{"compound": "cubic MoWNbTa", "space_group": "F-43m", "system": "+2.25% strain along [001], no Poisson relaxation", "method": "HSE", "electronic density of states near the Fermi level (within about 0.2 eV) [states/eV per atom]": 0.611, "average Fermi velocity [10⁵ m/s]": 7.654, "E_strain [meV atom⁻¹]": 8.421, "stress along the uniaxial loading direction (positive for tension) [GPa]": 7.209}
{"compound": "rhombohedral Ge2SiC", "space_group": "R-3m", "method": "rSCAN", "electronic density of states near the Fermi level (within about 0.2 eV) [states/eV per atom]": 0.189}
{"compound": "Ca2Pt2In", "space_group": "Immm", "method": "r²SCAN", "electronic density of states near the Fermi level (within about 0.2 eV) [states/eV per atom]": 0.429, "Voigt–Reuss–Hill shear modulus [GPa]": 34.27, "E_VRH [GPa]": 90.36, "VRH Poisson's ratio": 0.318, "longitudinal sound speed in the polycrystalline material [km/s]": 3.862, "aggregate shear-wave velocity V_S [km/s]": 1.994}
{"compound": "InBiS2", "space_group": "R-3m", "system": "+1.6% biaxial strain in the (0001) plane", "method": "HSE", "electronic density of states near the Fermi level (within about 0.2 eV) [states/eV per atom]": 0.124}
{"compound": "rhombohedral vanadium(III) chloride", "space_group": "R-3", "method": "rev-vdW-DF2", "electronic density of states near the Fermi level (within about 0.2 eV) [states/eV per atom]": 0.957, "spin polarization near E_F [%]": 100, "maximum atom-resolved spin moment [μB]": 1.846}
{"compound": "orthorhombic Al4CuNiCo2", "space_group": "Pmm2", "method": "optB88-vdW", "electronic density of states near the Fermi level (within about 0.2 eV) [states/eV per atom]": 0.384}
{"compound": "monoclinic GaIn3Te3Se", "space_group": "Cm", "system": "+1.5% strain along [010], no Poisson relaxation", "method": "LDA", "electronic density of states near the Fermi level (within about 0.2 eV) [states/eV per atom]": 0.418}
{"compound": "orthorhombic Pd3Ni3V2", "space_group": "Fmmm", "system": "in the unit cell of V2Pd3Au3", "method": "GGA-PBEsol", "electronic density of states near the Fermi level (within about 0.2 eV) [states/eV per atom]": 1.465, "spin polarization near E_F [%]": 92.51, "Voigt–Reuss–Hill shear modulus [GPa]": 49.67, "E_VRH [GPa]": 118.2, "maximum atom-resolved spin moment [μB]": 1.589, "VRH Poisson's ratio": 0.191}
{"compound": "β-diniobium carbide", "space_group": "P-31m", "system": "P = 9 GPa", "method": "LDA", "electronic density of states near the Fermi level (within about 0.2 eV) [states/eV per atom]": 0.445}
{"compound": "monoclinic Cu7Cr3", "space_group": "C2/m", "method": "r²SCAN", "remark": "not the ground state", "electronic density of states near the Fermi level (within about 0.2 eV) [states/eV per atom]": 0.455, "spin polarization near E_F [%]": 8.54, "maximum atom-resolved spin moment [μB]": 3.583}
{"compound": "tetragonal ReVZr2Ge2", "space_group": "P-4m2", "method": "LDA", "electronic density of states near the Fermi level (within about 0.2 eV) [states/eV per atom]": 0.737}
{"compound": "monoclinic Cu5NiRu2", "space_group": "C2/m", "system": "P = 20 GPa", "method": "GGA-PBEsol", "electronic density of states near the Fermi level (within about 0.2 eV) [states/eV per atom]": 0.764}
{"compound": "tetragonal Co2NbTi3", "space_group": "P4/mmm", "method": "r2SCAN-L", "electronic density of states near the Fermi level (within about 0.2 eV) [states/eV per atom]": 1.022}
{"compound": "hexagonal aluminum diboride", "space_group": "P6/mmm", "method": "GW (G0W0@PBEsol)", "electronic density of states near the Fermi level (within about 0.2 eV) [states/eV per atom]": 0.118}
{"compound": "orthorhombic Ga2Ru3B2", "space_group": "Cmmm", "system": "+2.4% uniaxial strain parallel to [001]", "method": "GGA-PBEsol", "electronic density of states near the Fermi level (within about 0.2 eV) [states/eV per atom]": 0.527, "E_strain [meV atom⁻¹]": 5.589, "stress along the uniaxial loading direction (positive for tension) [GPa]": 5.189}
{"compound": "trigonal CuPd2Ir3", "space_group": "P-3m1", "system": "P = 3 GPa", "method": "r2SCAN+SOC", "electronic density of states near the Fermi level (within about 0.2 eV) [states/eV per atom]": 1.214}
{"compound": "tetragonal AgFeSc2", "space_group": "P4/mmm", "method": "PBEsol+SOC", "electronic density of states near the Fermi level (within about 0.2 eV) [states/eV per atom]": 0.546}
{"compound": "orthorhombic Mn3B4", "space_group": "Immm", "system": "(100) in-plane biaxial strain of -1.6%", "method": "GGA-PBEsol", "electronic density of states near the Fermi level (within about 0.2 eV) [states/eV per atom]": 0.618, "spin polarization near E_F [%]": 11.80, "maximum atom-resolved spin moment [μB]": 1.530, "E_strain [meV atom⁻¹]": 7.355, "mean in-plane stress σ_∥ (positive = tensile) [GPa]": -8.961, "observed": "unstrained Mn3B4 (Immm): ordered moment 0.44 μB (powder, for Mn, Mn at 4(g) site, neutron diffraction)"}
{"compound": "tetragonal Al2CoFe", "space_group": "P4/mmm", "method": "r2SCAN-L", "electronic density of states near the Fermi level (within about 0.2 eV) [states/eV per atom]": 0.721, "average Fermi velocity [10⁵ m/s]": 2.821, "spin polarization near E_F [%]": -65.44, "maximum atom-resolved spin moment [μB]": 0.607}
{"compound": "tetragonal In5Ru4Fe", "space_group": "P4/mmm", "method": "r²SCAN", "electronic density of states near the Fermi level (within about 0.2 eV) [states/eV per atom]": 0.845, "spin polarization near E_F [%]": -14.98, "maximum atom-resolved spin moment [μB]": 2.730}
{"compound": "Ce4Pt3Au", "space_group": "Pmm2", "system": "on the lattice of La4Pt3Au", "method": "LDA+SOC", "electronic density of states near the Fermi level (within about 0.2 eV) [states/eV per atom]": 4.460, "maximum atom-resolved spin moment [μB]": 0.554, "maximum absolute m_orb over all atomic sites [μB]": 0.661}
{"compound": "monoclinic SnSeTe", "space_group": "C2/m", "method": "HSE", "electronic density of states near the Fermi level (within about 0.2 eV) [states/eV per atom]": 0.392}
{"compound": "CsCl-type GaRu", "system": "(001) in-plane biaxial strain of +0.75%", "method": "TM", "electronic density of states near the Fermi level (within about 0.2 eV) [states/eV per atom]": 0.879, "average Fermi velocity [10⁵ m/s]": 4.864, "E_strain [meV atom⁻¹]": 1.664, "mean in-plane stress σ_∥ (positive = tensile) [GPa]": 2.477}
{"compound": "rhombohedral TiCoY2O6", "space_group": "R-3", "method": "GGA-PBEsol", "remark": "doubtful", "electronic density of states near the Fermi level (within about 0.2 eV) [states/eV per atom]": 0.579, "spin polarization near E_F [%]": -99.00, "maximum atom-resolved spin moment [μB]": 2.478}